| Crystal | System | Functional | Remark | E(2 OH) − E(intact molecule) [eV] |
|---|---|---|---|---|
| one absorbed water molecule (undissociated or split into a hydroxyl pair) in amorphous InGaZnO4 at a reduced mass density of 5.24 g/cm³ | at a site beside a void where it rests at charge 0 as two hydroxyls, with O bonded to Zn at 1.99 Å, Zn at 2.04 Å, In at 2.25 Å, and O bonded to Zn at 2.02 Å, In at 2.18 Å | HSE06 (relaxed in HSE06) | a learned potential made the glass; not checked against measurements, and a related check on crystals missed; one site in one model | -0.06 |